Simulation summary

cubic PtVSi (F-43m), same cell size and shape as VCoSi by PBEsol → c12 399.9 GPa, c44 62.74 GPa, largest atomic spin magnetic moment 0.499 μB
PtLiSi (F-43m) by r²SCAN → mean atomic volume 15.3 Å³/atom
monoclinic ordered Si0.5Ge2.5N4 (Pm), ε_[001] = +0.75%, uniaxial by PBEsol → elastic strain energy 0.444 meV atom⁻¹, uniaxial stress (tension positive) 1.687 GPa
monoclinic HfO2 (P21/c), uniaxial [010] strain of +2.4%, laterally clamped by PBE → conduction-band effective mass 1.32 m_e
hexagonal BiTeCl (P63mc), (0001) biaxial strain, ε = +3% by PBE+D3(BJ) (remark: doubtful) → mean electronic dielectric constant ε_∞ 9.720, static refractive index n(0) averaged over directions 3.118
tetragonal Al3Mn4B2 (P4/mmm) by PBE → mean atomic volume 10.7 Å³/atom
Pt3TeSSe4, two-dimensional crystal by SCAN (remark: doubtful) → IP 5.86 eV
orthorhombic AlGaInSb3 (Imm2), uniaxial [001] strain of +1%, laterally clamped by HSE06@PBE → calculated band gap E_g 0.82 eV
monoclinic BiLi6SbO8 (P2) by MACE-MPA-0 (machine-learned potential) → incompressibility 84 GPa
cubic ordered Zn0.25Cd0.75Te (P-43m), ε_[110] = -3.6%, uniaxial by bond-order (force field) → lowest ω_opt(Γ) (< 0 if imaginary) 68.76 cm⁻¹
tetragonal Li3AgH8N4 (I-4), (001) biaxial strain, ε = -1.5% by MACE-MPA-0+D3(BJ) (machine-learned potential) → elastic strain energy 0.685 meV atom⁻¹, avg. in-plane stress (+ = tension) -0.852 GPa
monoclinic HfZr2GeO8 (Cm) by PBEsol → mean atomic volume 13.7 Å³/atom
antiperovskite InNi3N by AM05 (remark: doubtful) → density of states at the Fermi level 0.388 states/eV per atom
tetragonal ordered ZnSe0.5S0.5 (P-4m2), (001) biaxial strain, ε = +2% by HSE06 → calculated band gap E_g 2.48 eV
trigonal Ge2VSbSe5 (P3m1) by optB88-vdW → density of states at the Fermi level 0.335 states/eV per atom, spin polarization ratio near the Fermi energy 99.78 %, largest atomic spin magnetic moment 2.033 μB
orthorhombic NiCo5Fe6 (Cmmm), +1% biaxial strain in (001), no Poisson relaxation by PBEsol → average DOS within approximately ±0.4 eV of the Fermi level 0.943 states/eV per atom, spin polarization ratio near the Fermi energy -66.54 %, largest atomic spin magnetic moment 2.739 μB, elastic strain energy 3.062 meV atom⁻¹, avg. in-plane stress (+ = tension) 4.273 GPa